| Formula | Symmetry | Case | Functional | Result |
|---|---|---|---|---|
| Zr₂Ti₂N₃ (31-1) surface | #12 | - | learned potential, on a structure that it relaxed and DFT didn't | MLIP adsorption energy of H (MLIP-relaxed structure, no DFT relaxation) -0.90 eV; MLIP adsorption energy of O (MLIP-relaxed structure, no DFT relaxation) -2.55 eV; MLIP-predicted adsorption energy difference (H minus O) at the MLIP-optimized geometry without DFT reoptimization 1.64 eV |
| Ba₂Ti₆O₁₃ (100) surface | #12 | - | learned potential, on a structure that it relaxed and DFT didn't | MLIP adsorption energy of H (MLIP-relaxed structure, no DFT relaxation) -0.89 eV; MLIP adsorption energy of Cl (MLIP-relaxed structure, no DFT relaxation) -3.33 eV; MLIP-predicted adsorption energy difference (H minus Cl) at the MLIP-optimized geometry without DFT reoptimization 2.44 eV |
| SrNi₁₀Sb₆ (100) surface | #62 | slab: large | learned potential, on a structure that it relaxed and DFT didn't | MLIP adsorption energy of H (MLIP-relaxed structure, no DFT relaxation) -0.362 eV |
| LiPd6As | I4/mmm | (001) surface | learned potential, on a structure that it relaxed and DFT didn't | MLIP adsorption energy of H (MLIP-relaxed structure, no DFT relaxation) -0.47 eV; CO adsorption energy from a machine learning potential (structure relaxed with that potential, not DFT) -1.28 eV; adsorption energy difference (H minus CO) from a machine-learning interatomic potential at its own optimized geometry without DFT reoptimization 0.80 eV |
| Fe₂NiB (110) surface | #82 | slab: large | learned potential, on a structure that it relaxed and DFT didn't | MLIP adsorption energy of H (MLIP-relaxed structure, no DFT relaxation) -0.63 eV; MLIP adsorption energy of S (MLIP-relaxed structure, no DFT relaxation) -2.33 eV; MLIP-predicted adsorption energy difference (H minus S) at the MLIP-optimized geometry without DFT reoptimization 1.70 eV |
| CaNi₃Sb₂ (100) surface | #12 | - | learned potential, on a structure that it relaxed and DFT didn't | MLIP adsorption energy of H (MLIP-relaxed structure, no DFT relaxation) -0.47 eV; CH₃ adsorption energy from a machine learning potential (structure relaxed with that potential, not DFT) 0.46 eV; adsorption energy difference (H minus CH₃) from a machine-learning interatomic potential at its own optimized geometry without DFT reoptimization -0.94 eV |
| FeGa | P4/mmm | (101) surface, slab: large | learned potential, on a structure that it relaxed and DFT didn't | MLIP adsorption energy of H (MLIP-relaxed structure, no DFT relaxation) -0.15 eV; MLIP adsorption energy of Cl (MLIP-relaxed structure, no DFT relaxation) -0.87 eV; MLIP-predicted adsorption energy difference (H minus Cl) at the MLIP-optimized geometry without DFT reoptimization 0.72 eV |
| Nb₂₅S₄₈ (100) surface | #8 | - | learned potential, on a structure that it relaxed and DFT didn't | MLIP adsorption energy of H (MLIP-relaxed structure, no DFT relaxation) -0.27 eV |
| KMo₃Se₃ (10-10) surface | #176 | - | learned potential, on a structure that it relaxed and DFT didn't | MLIP adsorption energy of H (MLIP-relaxed structure, no DFT relaxation) 1.12 eV; OH adsorption energy from a machine learning potential (structure relaxed with that potential, not DFT) 0.618 eV; adsorption energy difference (H minus OH) from a machine-learning interatomic potential at its own optimized geometry without DFT reoptimization 0.50 eV |
| Sc₃VN₄ (201) surface | #65 | slab: large | learned potential, on a structure that it relaxed and DFT didn't | MLIP adsorption energy of H (MLIP-relaxed structure, no DFT relaxation) -0.13 eV; MLIP adsorption energy of N (MLIP-relaxed structure, no DFT relaxation) 1.21 eV; MLIP-predicted adsorption energy difference (H minus N) at the MLIP-optimized geometry without DFT reoptimization -1.346 eV |
| Ti₄N₅ (001) surface | #87 | - | learned potential, on a structure that it relaxed and DFT didn't | MLIP adsorption energy of H (MLIP-relaxed structure, no DFT relaxation) -0.67 eV |